Calculated properties

With LDA, we obtain for HfZr3Co4Ni4Zn4 (space group P-43m) a theoretical band-gap energy of 0.00 eV.
With BLYP, we obtain for the (110) surface of La2IrPd (space group P4/mmm) (10.1 Å film) a theoretical band-gap energy of 0.00 eV.
With HSE06, we obtain for the (010) surface of IrNi₅ (space group Amm2) (d_slab = 5.1 Å) a theoretical band-gap energy of 0.00 eV.
With HSE06, we obtain for Mg₂Er (space group P6₃/mmc) a theoretical band-gap energy of 0.00 eV.
Calculations on the (110) surface of PtNi2CuAl2 (space group P4mm) (4.1 Å film) with r2SCAN yield a theoretical band-gap energy of 0.00 eV.
Calculations on B19 VPt (space group Pmma) with MS0 yield a theoretical band-gap energy of 0.00 eV.
In experiments on bulk WRh (phase not stated), the band gap is 0 eV (a metal, no gap). With r2SCAN, we obtain for the (100) surface of WRh (space group Pmma) (d_slab = 6.6 Å) a theoretical band-gap energy of 0.00 eV.
Calculations on the (101) surface of BaRh₂B₂ (space group I4/mmm) (d_slab = 3.7 Å) with PBEsol+DMFT yield a theoretical band-gap energy of 0.00 eV.